Simulation summary

- trigonal Cl9 Cs3 Mn2 Tl1 in P-3m1, No. 164: r2SCAN+U+rVV10 centre of gravity of the occupied Mn 3d states with respect to the Fermi energy -3.31 eV, chlorine 3p occupation number per atom 5.6, centre of gravity of the occupied Cl 3p states with respect to the Fermi energy -2.45 eV
- monoclinic Cu1 La2 S4 in P21/c, No. 14: r²SCAN m_e*[010] 1.9 m_0, electron effective mass m_e* at 19° from a 2.8 m_0, electron mass 19° off the ab-plane normal 9.2 m_0
- SrCu3 in Pmmn: r²SCAN 4d-projected local density of states at the Fermi level per eV per strontium atom 0.44, 3d-projected local density of states at the Fermi level per eV per copper atom 0.077
- tetragonal Ga5 Rh1 Sc2 in I4/mmm, No. 139: r²SCAN plasma frequency ω_p 5.23 eV, RMS Fermi velocity 6.20 ×10⁵ m/s, ρλ 11.9 ×10⁻¹⁶ Ω m², lowest plasma frequency ω_p 4.68 eV, ħω_p (max) 5.49 eV, best-axis ρλ 11.0 ×10⁻¹⁶ Ω m²
- orthorhombic Cl6 Te6 Zr1 in Pbcm, No. 57: r2SCAN+rVV10 shifted to the HSE06 gap computed energy difference ΔE (absorption onset minus band gap) 0.08 eV, direct optical absorption onset E_onset at 10 μm⁻¹ 1.98 eV, direct absorption coefficient at 589 nm 17 per μm, limiting efficiency of a 0.5-micrometre-thick solar cell based on the direct absorption spectrum 23.5 %
- Ti6AlC4 in Cmcm: r²SCAN titanium 3d occupation number per atom 2.8, centre of gravity of the occupied Ti 3d states with respect to the Fermi energy -2.40 eV, aluminum 3p occupation number per atom 2.5, centre of gravity of the occupied Al 3p states with respect to the Fermi energy -2.09 eV, carbon 2p occupation number per atom 3.4, centre of gravity of the occupied C 2p states with respect to the Fermi energy -3.12 eV
- orthorhombic Hf1 Mo6 Ta1 in Amm2, No. 38: r²SCAN Bader partial charge averaged over Hf sites 1.14 e, Bader partial charge averaged over Ta sites 0.53 e, Bader partial charge averaged over Mo sites -0.28 e
- tetragonal H3 K3 Pd1 in P42/mnm, No. 136: r2SCAN shifted to the HSE06 gap computed energy difference ΔE (absorption onset minus band gap) 0.09 eV, direct optical absorption onset E_onset at 10 μm⁻¹ 2.74 eV, direct absorption coefficient at 589 nm 0.00 per μm, limiting efficiency of a 0.5-micrometre-thick solar cell based on the direct absorption spectrum 10.7 %
- triclinic B12 Fe1 H12 in P-1, No. 2: r2SCAN+rVV10 B–H nearest-neighbor distance 1.19 Å, Fe–H nearest-neighbor distance 1.99 Å
- orthorhombic F8 In2 Np1 Sr1 in Pmmm, No. 47: r2SCAN+U net magnetic moment μ 0.25 μ_B/atom
- triclinic Fe1 O8 Se2 Sr1 in P-1, No. 2: HSE computed direct band gap 2.85 eV
- monoclinic Ir1 Se4 V1 in Cm, No. 8: HSE computed band gap E_g 0.57 eV